Calculated properties

Q: What does r2SCAN+rVV10 give for polar orthorhombic (Pca21) ZrO2 with Ce on 12.5% of the cation sites ((001) film at -2% biaxial strain, one quasi-random Zr28Ce4O64 cell, uniform polarization reversal with the polar and spacer layers swapping roles)?
A: The volume per cation site (at the transition state) is 33.94 Å³ and the calculated band gap (at the transition state) is 2.52 eV.

Task: estimate the r2SCAN+rVV10 result for tetragonal (P42/nmc) Hf0.5Zr0.5O2 with Mg on 6.25% of the cation sites and W on 6.25% of the cation sites (stress-free, one quasi-random Hf14Zr14Mg2W2O64 cell) (remark: the tetragonal cell is distorted, and is tetragonal only on average).
Answer: volume per cation site 33.53 Å³

Task: estimate the r2SCAN+rVV10 result for holmium-doped o-HfO2 (Pbcn), dopant content 6.25% of cation sites, compensating oxygen-vacancy content 1.56% of oxygen sites (fully relaxed, single Hf30Ho2O63 SQS).
Answer: volume per cation site 36.39 Å³

Q: What does r2SCAN+rVV10 give for polar orthorhombic (Pca21) HfO2 with Sn on 6.25% of the cation sites ((111) layer, 0% biaxial strain, one quasi-random Hf30Sn2O64 structure, lowest polarization-inversion path found with no constraint on the path, 32 formula units)?
A: The volume per cation site (at the transition state) is 33.44 Å³ and the calculated band gap (at the transition state) is 4.46 eV.

Q: What does r2SCAN+rVV10 give for t-phase ZrO2 (space group P42/nmc) with 6.25 cation% Ge and 6.25 cation% Ti (fully relaxed, single Zr28Ge2Ti2O64 SQS)?
A: The volume per cation site is 33.37 Å³.

Task: estimate the r2SCAN+rVV10 result for polar orthorhombic (Pca21) HfO2 with N on 3.12% of the anion sites and compensating vacancies on 1.56% of the O sites (epitaxially constrained to the polar phase's +2% biaxially strained (111) plane, in its own most stable orientation, Hf32O61N2 cell).
Answer: volume per cation site 34.02 Å³ and mean in-plane stress (positive if tensile) 7.2 GPa

Q: What does r2SCAN+rVV10 give for polar orthorhombic (Pca21) Hf0.5Zr0.5O2 with La on 3.12% of the cation sites, Gd on 3.12% of the cation sites and compensating vacancies on 1.56% of the O sites (stress-free, one quasi-random Hf15Zr15LaGdO63 cell, uniform polarization reversal with the polar and spacer layers swapping roles) (remark: 4f levels left out)?
A: The volume per cation site (at the transition state) is 34.07 Å³ and the calculated band gap (at the transition state) is 4.14 eV.

Q: What does r2SCAN+rVV10 give for antipolar orthorhombic (Pbca) HfO2 with La on 12.5% of the cation sites and compensating vacancies on 3.12% of the O sites, with the dopants filling adjacent cation planes in turn, normal to the polar phase's a axis (σ = 0, Hf28La4O62 supercell)?
A: The volume per cation site is 34.35 Å³.

Task: estimate the r2SCAN+rVV10 result for K-substituted polar orthorhombic Hf0.5Zr0.5O2 with K on 6.25% of cation sites and 4.69% of the O sites vacant to compensate it (fully relaxed, single Hf15Zr15K2O61 SQS) (remark: a more distorted form of the stress-free polar phase is lower).
Answer: volume per cation site 33.89 Å³ and mean polar displacement of the anions from their fluorite sites 0.302 Å

Q: What does r2SCAN+rVV10 give for rock salt GaN with P on 4.17% of the anion sites (stress-free, Ga48P2N46 cell)?
A: The volume per cation site is 20.83 Å³.

Q: What does r2SCAN+rVV10 give for zinc blende ZnS doped with 8.33% Ca on the cation sites (fully relaxed, single Zn44Ca4S48 SQS)?
A: The volume per cation site is 40.19 Å³.

Task: estimate the r2SCAN+rVV10 result for zinc blende GaN with Sr on 8.33% of the cation sites and Si on 8.33% of the cation sites (stress-free, one quasi-random Ga40Sr4Si4N48 cell).
Answer: volume per cation site 23.44 Å³

Task: estimate the r2SCAN+rVV10 result for rock salt Al0.67Sc0.33N with Si on 4.17% of the cation sites and C on 4.17% of the anion sites (stress-free, one quasi-random Al30Sc16Si2C2N46 cell).
Answer: volume per cation site 18.72 Å³

Q: What does r2SCAN+rVV10 give for (In, Gd) co-doped layered hexagonal AlN with 12.5% In and 12.5% Gd on the cation sites, layers held flat (fully relaxed, single Al36In6Gd6N48 SQS)?
A: The volume per cation site is 22.69 Å³ and the c/a ratio is 1.296.

Task: estimate the r2SCAN+rVV10 result for Ca and Sn co-doped wurtzite GaN (8.33% and 8.33% of cation sites, respectively) (fully relaxed, one Ga40Ca4Sn4N48 SQS, lowest unconstrained polarization switching pathway found for 48 f.u.).
Answer: volume per cation site (at the transition state) 24.56 Å³, c/a ratio (at the transition state) 1.622 and calculated band gap (at the transition state) 1.51 eV

Task: estimate the r2SCAN+rVV10 result for wurtzite Zn0.67Mg0.33O with Ca on 8.33% of the cation sites (stress-free, one quasi-random Zn28Mg16Ca4O48 cell, uniform polarization reversal through the layered hexagonal structure).
Answer: volume per cation site (at the transition state) 23.31 Å³, c/a ratio (at the transition state) 1.329 and calculated band gap (at the transition state) 2.21 eV